First-principles data

Calculations on a complex of Hf substituting for Ge and P substituting for Ge in quartz-type germanium dioxide (in the q = +1 charge state) with r2SCAN (remark: such values missed their lab check) yield an O 1s BE shift vs. defect-free bulk in the initial-state approximation (single atom 2.9 Å from the defect centre, higher-valued of 2 environments at this distance) of 1.47 eV, an initial-state O 1s core-level shift ΔEB with respect to the perfect crystal for the atom at 3.2 Å from the defect centre of 0.04 eV, an initial-state Ge 2p core-level shift ΔEB with respect to the perfect crystal for the atom at 3.4 Å from the defect centre of 1.06 eV, an initial-state Ge 2p core-level binding-energy shift relative to the perfect crystal (single atom 3.8 Å from the defect center, lower value of the 2 inequivalent sites at that distance) of 0.37 eV, a Ge 2p BE shift vs. defect-free bulk in the initial-state approximation (single atom 3.8 Å from the defect centre, higher-valued of 2 environments at this distance) of 0.93 eV and an initial-state Ge 2p core-level shift ΔEB with respect to the perfect crystal for the atom at 4.1 Å from the defect centre of 0.34 eV.
Calculations on Si on Ga's site next to Zn on Ga's site in beta-Ga2O3 (space group C2/m) (charge 0, on the Ga site with 4 O at 1.84 to 1.87 Å) with r2SCAN (remark: such values missed their lab check) yield an initial-state O 1s core-level shift ΔEB with respect to the perfect crystal for the atom at 1.0 Å from the defect centre of -0.07 eV, an initial-state O 1s core-level binding-energy shift relative to the perfect crystal (single atom 2.2 Å from the defect center, lower value of the 2 inequivalent sites at that distance) of 0.05 eV, an O 1s BE shift vs. defect-free bulk in the initial-state approximation (single atom 2.2 Å from the defect centre, higher-valued of 2 environments at this distance) of 0.37 eV, an initial-state O 1s core-level shift ΔEB with respect to the perfect crystal for the atom at 2.4 Å from the defect centre of -0.63 eV, an initial-state O 1s core-level shift ΔEB with respect to the perfect crystal for the atom at 2.5 Å from the defect centre of -0.42 eV and an initial-state O 1s core-level binding-energy shift relative to the perfect crystal (single atom 3.0 Å from the defect center, lower value of the 2 inequivalent sites at that distance) of -0.06 eV.
With r2SCAN, we obtain for a complex of Al substituting for Y and the O vacancy in cubic yttrium oxide (charge state -2, at the Y site coordinated by 6 O at 2.25–2.33 Å) (remark: such values missed their lab check) an initial-state O 1s core-level shift ΔEB with respect to the perfect crystal for the atom at 2.3 Å from the defect centre of -0.25 eV, an initial-state O 1s core-level shift ΔEB with respect to the perfect crystal for the atom at 2.4 Å from the defect centre of -0.29 eV, an initial-state O 1s core-level shift ΔEB with respect to the perfect crystal for the atom at 2.8 Å from the defect centre of -0.94 eV, an initial-state O 1s core-level shift ΔEB with respect to the perfect crystal for the atom at 2.9 Å from the defect centre of -0.97 eV, an initial-state O 1s core-level shift ΔEB with respect to the perfect crystal for the atom at 3.5 Å from the defect centre of -1.20 eV and an initial-state O 1s core-level shift ΔEB with respect to the perfect crystal for the atom at 3.6 Å from the defect centre of -0.51 eV.
Calculations on F on O's site next to Ge on La's site in hexagonal La2O3 (space group P-3m1) (charge 0, on the O site with 4 La at 2.37 to 2.45 Å) with r2SCAN (remark: such values missed their lab check) yield an initial-state chemical shift of the O 1s binding energy with respect to the defect-free host, averaged over 2 atoms located 2.5 Å from the center of the defect of 0.53 eV, an initial-state chemical shift of the O 1s binding energy with respect to the defect-free host, averaged over 2 atoms located 3.0 Å from the center of the defect of -0.26 eV, an initial-state O 1s core-level shift ΔEB with respect to the perfect crystal for the atom at 3.3 Å from the defect centre of -0.27 eV, an initial-state O 1s core-level shift ΔEB with respect to the perfect crystal for the atom at 3.6 Å from the defect centre of 0.58 eV, an initial-state chemical shift of the O 1s binding energy with respect to the defect-free host, averaged over 2 atoms located 3.9 Å from the center of the defect of 0.03 eV and an initial-state O 1s core-level binding-energy shift relative to the perfect crystal (single atom 4.0 Å from the defect center, lower value of the 2 inequivalent sites at that distance) of -0.01 eV.
Calculations on a complex of Ca substituting for Zr and N substituting for O in monoclinic zirconia (charge state +3, at the O site coordinated by 3 Zr at 2.05–2.16 Å) with r2SCAN (remark: such values missed their lab check) yield an initial-state O 1s core-level shift ΔEB with respect to the perfect crystal for the atom at 1.3 Å from the defect centre of 4.94 eV, an initial-state O 1s core-level shift ΔEB with respect to the perfect crystal for the atom at 2.0 Å from the defect centre of 0.31 eV, an initial-state O 1s core-level shift ΔEB with respect to the perfect crystal for the atom at 2.5 Å from the defect centre of 0.20 eV, an initial-state O 1s core-level shift ΔEB with respect to the perfect crystal for the atom at 2.9 Å from the defect centre of 4.45 eV, an initial-state O 1s core-level shift ΔEB with respect to the perfect crystal for the atom at 3.0 Å from the defect centre of 0.34 eV and an initial-state O 1s core-level shift ΔEB with respect to the perfect crystal for the atom at 3.2 Å from the defect centre of 0.14 eV.
With r2SCAN, we obtain for a complex of Sr substituting for Hf and Ti substituting for Hf in monoclinic hafnium oxide (in the q = -2 charge state) (remark: such values missed their lab check) an initial-state O 1s core-level shift ΔEB with respect to the perfect crystal for the atom at 0.9 Å from the defect centre of -0.20 eV, an initial-state O 1s core-level shift ΔEB with respect to the perfect crystal for the atom at 2.2 Å from the defect centre of -0.09 eV, an initial-state O 1s core-level shift ΔEB with respect to the perfect crystal for the atom at 2.4 Å from the defect centre of 0.02 eV, an initial-state O 1s core-level shift ΔEB with respect to the perfect crystal for the atom at 2.6 Å from the defect centre of -0.76 eV, an initial-state O 1s core-level binding-energy shift relative to the perfect crystal (single atom 3.1 Å from the defect center, lower value of the 2 inequivalent sites at that distance) of -0.65 eV and an O 1s BE shift vs. defect-free bulk in the initial-state approximation (single atom 3.1 Å from the defect centre, higher-valued of 2 environments at this distance) of -0.37 eV.
With r2SCAN, we obtain for a complex of Sc substituting for Ti and Sc substituting for Ti in tetragonal strontium titanate (in the q = 0 charge state) (remark: such values missed their lab check) an initial-state O 1s core-level shift ΔEB with respect to the perfect crystal for the atom at 3.1 Å from the defect centre of -0.32 eV, an initial-state O 1s core-level shift ΔEB with respect to the perfect crystal for the atom at 3.6 Å from the defect centre of 2.52 eV, an initial-state O 1s core-level shift ΔEB with respect to the perfect crystal for the atom at 3.7 Å from the defect centre of 0.41 eV, an initial-state chemical shift of the O 1s binding energy with respect to the defect-free host, averaged over 2 atoms located 4.0 Å from the center of the defect of -0.23 eV and an initial-state O 1s core-level shift ΔEB with respect to the perfect crystal for the atom at 5.1 Å from the defect centre of 2.67 eV.
Calculations on a complex of P substituting for Si and P substituting for Si in zircon-type hafnium silicate (in the q = 0 charge state) with r2SCAN (remark: such values missed their lab check) yield an initial-state O 1s core-level shift ΔEB with respect to the perfect crystal for the atom at 1.4 Å from the defect centre of 0.52 eV, an initial-state O 1s core-level shift ΔEB with respect to the perfect crystal for the atom at 1.6 Å from the defect centre of 0.64 eV, an initial-state O 1s core-level shift ΔEB with respect to the perfect crystal for the atom at 2.1 Å from the defect centre of -1.80 eV, an initial-state O 1s core-level binding-energy shift relative to the perfect crystal (single atom 2.4 Å from the defect center, lower value of the 2 inequivalent sites at that distance) of 0.90 eV, an O 1s BE shift vs. defect-free bulk in the initial-state approximation (single atom 2.4 Å from the defect centre, higher-valued of 2 environments at this distance) of 1.05 eV and an initial-state O 1s core-level binding-energy shift relative to the perfect crystal (single atom 2.7 Å from the defect center, lower value of the 2 inequivalent sites at that distance) of 0.47 eV.
With r2SCAN, we obtain for a complex of the Zr vacancy and a H interstitial in zirconium silicate (space group I41/amd) (in the q = -3 charge state) (remark: such values missed their lab check) an initial-state O 1s core-level shift ΔEB with respect to the perfect crystal for the atom at 2.8 Å from the defect centre of -2.03 eV, an initial-state Si 2p core-level shift ΔEB with respect to the perfect crystal for the atom at 2.8 Å from the defect centre of -1.24 eV, an initial-state Si 2p core-level shift ΔEB with respect to the perfect crystal for the atom at 3.0 Å from the defect centre of -0.37 eV, an initial-state O 1s core-level shift ΔEB with respect to the perfect crystal for the atom at 3.1 Å from the defect centre of -1.78 eV, an initial-state Si 2p core-level shift ΔEB with respect to the perfect crystal for the atom at 3.3 Å from the defect centre of -1.21 eV and an initial-state O 1s core-level shift ΔEB with respect to the perfect crystal for the atom at 3.6 Å from the defect centre of -0.62 eV.
With r2SCAN, we obtain for a complex of Ga substituting for Hf and Ta substituting for Hf in ordered Hf0.5Zr0.5O2 (space group Pc) (ferroelectric orthorhombic phase with alternating (001) planes of Hf and Zr, q = -2) (remark: such values missed their lab check) an initial-state O 1s core-level shift ΔEB with respect to the perfect crystal for the atom at 1.3 Å from the defect centre of -0.20 eV, an initial-state O 1s core-level shift ΔEB with respect to the perfect crystal for the atom at 1.6 Å from the defect centre of -0.53 eV, an initial-state O 1s core-level shift ΔEB with respect to the perfect crystal for the atom at 2.3 Å from the defect centre of -0.39 eV, an initial-state O 1s core-level shift ΔEB with respect to the perfect crystal for the atom at 2.7 Å from the defect centre of -0.32 eV, an initial-state O 1s core-level binding-energy shift relative to the perfect crystal (single atom 2.9 Å from the defect center, lower value of the 2 inequivalent sites at that distance) of -0.37 eV and an O 1s BE shift vs. defect-free bulk in the initial-state approximation (single atom 2.9 Å from the defect centre, higher-valued of 2 environments at this distance) of -0.04 eV.
With r2SCAN, we obtain for Ga on Mg's site next to a vacancy of O in MgO (space group Fm-3m) (charge -1) (remark: such values missed their lab check) an initial-state chemical shift of the O 1s binding energy with respect to the defect-free host, averaged over 4 atoms located 2.6 Å from the center of the defect of -0.73 eV, an initial-state O 1s core-level shift ΔEB with respect to the perfect crystal for the atom at 3.1 Å from the defect centre of -0.23 eV and an initial-state O 1s core-level shift ΔEB with respect to the perfect crystal for the atom at 3.4 Å from the defect centre of -0.94 eV.
Calculations on vanadium substituting for Al in rhombohedral lanthanum aluminate (in the q = +2 charge state) with r2SCAN (remark: such values missed their lab check) yield an initial-state chemical shift of the O 1s binding energy with respect to the defect-free host, averaged over 6 atoms located 1.9 Å from the center of the defect of 1.27 eV.
Calculations on Mg on Ti's site next to interstitial H in rutile TiO2 (space group P42/mnm) (charge -1) with r2SCAN (remark: such values missed their lab check) yield an O 1s BE shift vs. defect-free bulk in the initial-state approximation (single atom 2.8 Å from the defect centre, higher-valued of 2 environments at this distance) of 0.00 eV, an initial-state O 1s core-level shift ΔEB with respect to the perfect crystal for the atom at 3.0 Å from the defect centre of 0.01 eV, an initial-state O 1s core-level shift ΔEB with respect to the perfect crystal for the atom at 3.1 Å from the defect centre of -0.31 eV and an initial-state O 1s core-level shift ΔEB with respect to the perfect crystal for the atom at 3.5 Å from the defect centre of -0.03 eV.
With r2SCAN, we obtain for a complex of La substituting for Al and the O self-interstitial in alpha-alumina (in the q = 0 charge state) (remark: such values missed their lab check) an initial-state O 1s core-level shift ΔEB with respect to the perfect crystal for the atom at 2.7 Å from the defect centre of -0.61 eV, an initial-state O 1s core-level shift ΔEB with respect to the perfect crystal for the atom at 3.0 Å from the defect centre of -0.17 eV, an initial-state O 1s core-level shift ΔEB with respect to the perfect crystal for the atom at 3.2 Å from the defect centre of -0.41 eV, an initial-state O 1s core-level shift ΔEB with respect to the perfect crystal for the atom at 3.4 Å from the defect centre of -0.01 eV, an initial-state O 1s core-level shift ΔEB with respect to the perfect crystal for the atom at 3.6 Å from the defect centre of -0.17 eV and an initial-state O 1s core-level shift ΔEB with respect to the perfect crystal for the atom at 4.0 Å from the defect centre of -0.47 eV.